Zr$_6$AlO in R$\bar{3}$
functional: DFT-r2SCAN
lattice parameter a: 8.477 angstrom
unit-cell edge length c: 7.646 angstrom

Na$_3$Cu$_3$P$_2$Se$_8$ in P1
functional: DFT-r2SCAN
remark: doubtful
harmonic mean of the directional hole effective masses: 1.112 m_e

LaRhPd$_2$Al$_4$ in R$\bar{3}$m, neutral La vacancy (V$_{La}$), 32-atom simulation cell
functional: SG4
D(E) averaged from about 0.4 eV below to about 0.4 eV above E$_F$: 0.466 states/eV per atom

Sc$_3$PdGa$_2$, (101)-oriented film, t$_{film}$ ≈ 9 Å, surface ∥ parent {310}_cubic, outermost Ga → Al
functional: vdW-DF-cx
work function Φ: 2.96 eV